Simulation summary

compound, system, theory, remark, optical mass for E ∥ a in the rigid-band model of the undoped crystal at matched electron density [m_0], "b-axis optical mass m*_opt (undoped host, rigid bands, same electron concentration) [m_0]", electron optical mass parallel to c for the rigid-band host at equal carrier concentration [m_0]
"substitutionally Ce-doped MgZnO2 (Pmc21, 12.5% of Zn sites, 2.6×10²¹ cm⁻³)", "ordered alloy, periodically repeated neutral dopants, lattice constants fixed at the undoped r2SCAN values, no SOC", r2SCAN, "the same calculation in HSE06 missed its lab check; dopant states pin the Fermi level, so the carrier count is an estimate", 0.548, 0.568, 0.556
MgZnO2 (Pmc21) with Ce on 6.25% of the Zn sites (1.3×10²¹ cm⁻³), "ordered alloy, periodic array of neutral dopants, at the undoped r2SCAN lattice, no spin-orbit coupling", LAK on r2SCAN geometries, the same calculation in HSE06 missed its lab check, 0.496, 0.514, 0.505